First-principles data

* OH-terminated monoclinic HfO₂(-111) (2.3 terminal and 2.3 bridging OH nm⁻²), reaction C4H9S* → C4H8 + S* + H* at a full inhibitor layer of butanethiol (bound by BuSH + OH* → C4H9S* + H2O; 3.8 per nm²), simulation cell cross-section 1.31 nm²: transition-state theory on r2SCAN+rVV10 (remark: this method missed its lab check on layers' densities and losses; with estimated vibrations) log10 of the forward Arrhenius prefactor in s⁻¹ at 250 °C 13.2, base-10 logarithm of the forward rate constant in s⁻¹ at 250 °C -12.2
* clean TiN(100) surface, H2O adsorbed on a full inhibitor layer of trimethoxy(propyl)silane (bound by Si(nPr)(OMe)3 → SiC5H13O2* + CH3O*; 1.7 per nm²), simulation cell cross-section 1.78 nm²: RPBE//r2SCAN+rVV10 (remark: r2SCAN+rVV10 missed its lab check on layers' densities and losses) molecular adsorption energy (negative if bound) -0.16 eV